Computed values

ωB97M-V/SMD//B3LYP-D4 with no outer waters run on aqueous species TiF(OH)3(H2O)2⁻, distorted octahedral, doublet finished: intrinsic atomic orbital charge on Ti = 1.33 e, intrinsic atomic orbital charge on the F ligand = -0.67 e, mean intrinsic atomic orbital charge per water ligand = 0.10 e, mean intrinsic atomic orbital charge per hydroxide ligand = -0.62 e, intrinsic atomic orbital charge on the most positive H = 0.422 e, spin population on Ti = 0.97
ωB97M-V/SMD//B3LYP-D4 with no outer waters run on [TiO(C2H4O2)2(H2O)3]2+ (solvent: water), distorted octahedral, singlet, ligand bound by 2 carboxyl O, protonated at carboxyl O ×2; ligand, in any protonation state: acetate finished: intrinsic atomic orbital charge on Ti = 1.43 e, mean intrinsic atomic orbital charge per acetate ligand = 0.23 e, mean intrinsic atomic orbital charge per water ligand = 0.21 e, intrinsic atomic orbital charge on the oxo ligand = -0.54 e, intrinsic atomic orbital charge on the most positive H = 0.459 e